1. amorphous InGaZnO4 (cooled at 270 K/ps), Ga atom (bonded to 4 O; 3.51 Å from the defect) at interstitial H (charge -1; as H on metal; nearest metals Zn at 1.7 Å, In at 1.8 Å, Ga at 3.0 Å, Zn at 3.0 Å and Ga at 3.5 Å): r2SCAN (remark: not checked against measurements; a learned potential made the glass; usually not the lowest form at this charge; without the cell's charged background, about 0.2 eV higher per unit of positive charge; with the core hole its sign may differ) initial-state Ga 1s binding-energy shift (relative to its element's mean in the defect-free film) -0.21 eV, initial-state Ga 1s binding-energy shift (relative to the same atom without the defect) -0.15 eV